Simulation summary

Compound	Symmetry	Case	Method	Remark	Substitution energy [eV]
C15 YbPt₂	-	Ir on the Pt site (IrPt), on 1 of 16 sublattice sites	DFT-HSE06	doubtful: it includes the strain energy of another functional's geometry	0.78
hexagonal-diamond Ge	#194	Ru on a lattice site (RuGe), on 1 of 48 sublattice sites	DFT-HSE06	doubtful: it includes the strain energy of another functional's geometry	1.20
RuAgF6	P-31c	Fe substituting for Ru, 1 in 6	r²SCAN+rVV10	-	-0.57
Ni₂AgIn	#187	Cu on the Ag site (CuAg) (site 2 of 3), on 1 of 9 sublattice sites	MACE-MPA-0 (machine-learned potential)	-	0.14
Ca₃Ag₃Ga	#2	Hg on the Ga site (HgGa), on 1 of 4 sublattice sites	PET-MAD-S 1.6 (machine-learned potential)	-	0.06
Ag₂InSnTe₄	#121	Al on the Sn site (AlSn), on 1 of 4 sublattice sites	DFT-r2SCAN	-	-1.15
Ti₈C₃N₄	#12	B on the C site (BC) (site 2 of 2), on 1 of 6 sublattice sites	MACE-MPA-0 (machine-learned potential)	-	0.95
γ′-Cu₃Al	-	Au on the Cu site (AuCu) (site 2 of 2), on 1 of 24 sublattice sites	MACE-MPA-0 (machine-learned potential)	-	-0.04
AgTl₃Te₂	#14	Cd on the Tl site (CdTl) (12-fold site), on 1 of 12 sublattice sites	DFT-HSE06	-	0.86
La₃RuTe₂	#139	K on the La site (KLa) (6-fold site), on 1 of 15 sublattice sites	WC	doubtful: it includes the strain energy of another functional's geometry	1.46
Ta3Zn2N	P4132	C substituting for N, 1 in 4	r²SCAN+D3(BJ)	-	1.48
Ti₅CuSb₂	#15	Zn on the Cu site (ZnCu), on 1 of 4 sublattice sites	PET-OMat-S (machine-learned potential)	-	-0.38
stannite-type Cu₂HgSnSe₄	-	Hf on the Cu site (HfCu), on 1 of 8 sublattice sites	DFT-r2SCAN	-	-0.30
perovskite SrHfS3	Pnma	K substituting for Sr, 1 in 8	AM05	doubtful: it includes the strain energy of another functional's geometry	3.41
Y2RuNi3Ga4	P-4m2	Zn substituting for Ga (site 2 of 3), 1 in 16	DFT-PBEsol	-	0.63
bridgmanite (MgSiO₃)	-	Se on the O site (SeO) (4-fold site), on 1 of 24 sublattice sites	MACE-MPA-0 (machine-learned potential)	-	8.18